- Pt₆CuSb [P4/mmm, #123], substitutional Zn on the Pt site (next to 4 Cu and 8 Pt), 1 in 24: HSE06 (remark: doubtful: it includes the strain energy of another functional's geometry) substitution energy -1.18 eV
- Zr₂TiSe₃Te₃ [Cm, #8], substitutional Bi on the Se site (next to 3 Zr), 1 in 9: HSE06+D3(BJ) mean density of states in a window of roughly ±0.4 eV centred on E_F 0.221 states/eV per atom
- NaZr₂AsTe₂ [R3̄m, #166], substitutional Hf on the Zr site, 1 in 8: HSE06 substitution energy 0.39 eV
- FeTi₂Si₂ [C2/m, #12]: PBEsol (remark: without LO-TO splitting) highest phonon wavenumber at q = 0 (without LO–TO splitting) 492 cm-1
- ZrNiSi2 [Cmcm], (001) surface, 5.7 Å film: r2SCAN ⟨d_NN⟩ 2.395 Å, vertical distance between the film's topmost and bottommost nuclei 4.101 Å, shortest interatomic contact 2.214 Å
- MgPb2S2Se [P3m1], (11-20) surface, 4.1 Å film: EV93 E_vac − E_VBM 4.82 eV
- (111)-oriented Rb₂PdF₆ surface [Fm3̄m, #225], 4.9 Å film: r2SCAN E_vac − E_VBM 7.28 eV
- Ti₄GaGe₇ [C2, #5], substitutional Si on the Ge site (site 1 of 5), 1 in 28: PBEsol substitution energy -0.11 eV
- Nb₄SnAuC₂ [C2/m, #12]: r2SCAN ΔH_f -0.56 eV atom⁻¹
- (100)-oriented YMoN₃ surface [Ama2, #40], 3.7 Å film: HSE06 CBM depth below vacuum 2.58 eV
- La₂NTe [Cccm, #66], substitutional Br on the Te site, 1 in 8: LDA mean density of states in a window of roughly ±0.4 eV centred on E_F 0.533 states/eV per atom
- InGaSSe₂ [R3m, #160], two-dimensional crystal, 3 layers: r2SCAN+rVV10 (remark: doubtful) workfunction 3.58 eV
- CuFeCo4Se8 [I-4m2], neutral Fe-on-Co antisite, 28-atom cell, from the pure elements: HSE06 (remark: not the ground state; doubtful: it includes the strain energy of another functional's geometry) E_f 0.65 eV
- layered perovskite potassium tetrafluorozincate: r2SCAN+D3(BJ) calculated minimum direct energy gap 6.573 eV
- TiTa2Nb5 [I4/mmm], neutral Nb vacancy (next to 8 Nb), 32-atom cell: HSE06 mean density of states in a window of roughly ±0.4 eV centred on E_F 1.194 states/eV per atom
- In₂Al₄P₃Sb₃ [P3m1, #156]: rSCAN calculated E_LUMO − E_HOMO 0.032 eV
- Ga4TeSeS2 [Cm]: r2SCAN+D3(BJ) strong optical absorption onset E_onset at 10 μm⁻¹ 3.028 eV, optical reflectivity at a wavelength of 589 nm 25.55 %, index of refraction n for 589 nm light 3.042, k at 589 nm 0.079, index of refraction n for 193 nm light 2.033, k at 193 nm 2.374
- Au3Ag2 [P4/m], (110) surface, 13.5 Å film: r2SCAN mean density of states in a window of roughly ±0.2 eV centred on E_F 0.302 states/eV per atom
- Rh₂Co₅ [R3̄m, #166]: PBEsol lowest optical phonon frequency at Γ (imaginary shown as negative) 63.25 cm-1
- VNi3 [Pmmn], (100) surface, 6.1 Å film: LDA (remark: doubtful: it includes the strain energy of another functional's geometry) surface formation energy 2.92 J/m²
- zinc orthostannate (Zn₂SnO₄) [Cmmm, #65], (110) face, 4.8 Å film: LDA E_vac − E_VBM 6.68 eV; vs measured: Zn2SnO4 (Fd-3m): ionisation energy = 7.94 eV
- V₂Cr₂Al₅ [Immm, #71]: PBEsol+DMFT largest lasting magnetic moment of any d shell in the paramagnetic regime 1.158 μ_B, largest instantaneous d-shell magnetic moment 2.335 μ_B, mass enhancement factor 1.917
- (112̄0)-oriented VWAl surface [P3m1, #156], 6.5 Å film: MS0 mean density of states in a window of roughly ±0.2 eV centred on E_F 0.877 states/eV per atom
- BaHg₂AlGe [C2, #5]: r2SCAN unit-cell parameter a 6.570 Å, lattice parameter b 11.83 Å, c-axis lattice parameter 4.579 Å, density 8.316 g/cc, ⟨d_NN⟩ 2.914 Å, avg. distance from Hg to its 4 NNs 2.819 Å
- CuC₄N₂H₄Cl₂, neutral antisite C on the N sublattice in a sheet, 26-atom cell: r2SCAN z_max − z_min of the atomic positions 3.997 Å, mean radial shift ⟨Δr⟩ of the defect's first neighbours (negative if inward) 0.014 Å, largest displacement magnitude among host-lattice atoms 0.355 Å
- TlI-type thallium(I) bromide, two-dimensional crystal, 1 layer: LDA cleavage energy E_cl 0.39 J/m²
- Ta₃NbV₂C₃ [Cm, #8], neutral Ta-site vacancy (site 3 of 3), 27-atom cell: HSE06 mean density of states in a window of roughly ±0.4 eV centred on E_F 0.344 states/eV per atom
- (110)-oriented post-perovskite calcium tin oxide surface, 12.0 Å film: HSE06 calculated energy gap 3.25 eV; vs measured: bulk CaSnO3 (orthorhombic perovskite, Pnma): band gap = 4.4 eV
- GaAl₂As₃ [Pm, #6], neutral Ga-site vacancy (site 1 of 2), 24-atom cell: OFR2 calculated E_LUMO − E_HOMO 0.000 eV
- (010)-oriented SrLaGa₂ surface [P2₁/m, #11], 10.8 Å film: r2SCAN surface formation energy 0.89 J/m²
- InGa₂B₂Sb₅ [Cm, #8], neutral Ga-site vacancy (site 2 of 2), 30-atom cell, from the pure elements: PBEsol E_f 0.90 eV
- Sn₂PSe₂ [C2/m, #12]: rev-vdW-DF2 unit-cell parameter a 6.776 Å, lattice parameter b 3.912 Å, c-axis lattice parameter 9.531 Å, density 5.769 g/cc, ⟨d_NN⟩ 2.755 Å, avg. distance from P to its 6 NNs 2.783 Å